Computed values

Q: What does DFT (PBEsol) give for Al₃As₂Sb (P6₃mc, No. 186) (remark: doubtful)?
A: The static dielectric constant is 12.

Q: What does DFT (PBEsol) give for FrAgCu₂TeSe (Cm, No. 8) (SL with (m, n) = (1, 1))?
A: The static dielectric constant is 8.

Q: What does DFT (PBEsol) give for K₅H₄F (R3̄m, No. 166)?
A: The static dielectric constant is 7.

Task: estimate the DFT (PBEsol) result for ZnLa₂SiO₆ (R3̄, No. 148).
Answer: static dielectric constant 28